Calculated properties

The (001) surface plane of CuSr2P2O8 (C2/m) (6.3 Å thick) was studied in r²SCAN+D3(BJ)-ATM (remark: not the ground state), where its theoretical E_gap equals 1.43 eV.
MnPt7Si2 (I4/mmm) was studied in GGA-PBEsol (remark: not the ground state), where its theoretical E_gap equals 0.00 eV.
Measurements on Mg0.5Zn0.5O (alloy) find a band gap of 4.5 eV (film, metastable solid solution). Within r²SCAN+D4, the (100) surface plane of ordered Mg0.5Zn0.5O (Pmma) (6.4 Å thick) is found to have a theoretical E_gap of 2.84 eV.
Within HSE, HgCdTl4Se4 (P2/m) is found to have a theoretical E_gap of 1.43 eV.
Ag2SiSSe2 (Cmc21) was studied in MS0, where its theoretical E_gap equals 1.23 eV.
Measurements on bulk Co2LaP2 (I4/mmm) find a band gap of 0 eV (a metal, no gap). Within PBEsol+DMFT, the (100) surface plane of Co2LaP2 (P4/nmm) (6.0 Å thick) is found to have a theoretical E_gap of 0.00 eV.
Within r²SCAN, a 2D sheet of Mo3NbS8 (Cm) (layer count 2) is found to have a theoretical E_gap of 0.00 eV.
The (110) surface plane of Al4Ni (I4/mmm) (7.8 Å thick) was studied in r²SCAN, where its theoretical E_gap equals 0.00 eV.
The (100) surface of Sr5Se4Te (I4/m) (14.9 Å film) was studied in HSE, where its theoretical E_gap equals 2.86 eV.
Within GGA-PBEsol, a (10-10)-oriented slab of NiCoGe (thickness: approx. 11 Å, indexing: ordered cell, substitution: Ru for outermost Co) is found to have a theoretical E_gap of 0.00 eV.
Within HSE06+D3(BJ), a 2D sheet of Bi2Sb2S3Se3 (Pmc21) (1-layer-thick film) is found to have a theoretical E_gap of 1.49 eV.
The (100) surface of Cd3Zn2SeTe4 (I-4m2) (6.6 Å film) was studied in LDA, where its theoretical E_gap equals 1.22 eV.
Within HSE, the (11-20) surface plane of NbTaHf (P3m1) (4.7 Å thick) is found to have a theoretical E_gap of 0.00 eV.
The (11-20) surface plane of PdMgSrBa (R3m) (6.9 Å thick) was studied in HSE, where its theoretical E_gap equals 0.00 eV.
Within HSEsol, the (001) surface plane of SnSr2 (Pnma) (10.0 Å thick) is found to have a theoretical E_gap of 0.48 eV.
Within HSE, the (001) surface of CdZrF6 (Fm-3m) (16.9 Å film) is found to have a theoretical E_gap of 7.74 eV.